Computed values

r²SCAN run on monoclinic zirconium oxide, cobalt at an interstitial site, at the lowest point of the migration energy curve (remark: a rival form or path lies close; not checked against measurements) finished: trace of the relaxation volume tensor for q = +2, EF at the VBM = 5.5 Å3, relaxation volume for q = +2, EF at the CBM = 5.7 Å3
DD-r2SCAN run on 4H-silicon carbide (#186), substitutional scandium on the silicon site next to substitutional gallium on the silicon site, lowest-energy structure taken separately for each charge (remark: the spin is unsure; not checked against measurements) finished: relaxation volume in charge state 0 = 12.9 Å3, dE_f/dε for biaxial strain in the (001) plane, tension positive, q = 0 = -419 meV/%, strain derivative of the defect formation energy for uniaxial stress along [100] (tensile strain positive), charge state 0, minimum over defect orientations = -169 meV/%, strain derivative of the defect formation energy for uniaxial stress along [100] (tensile strain positive), charge state 0, maximum over defect orientations = -166 meV/%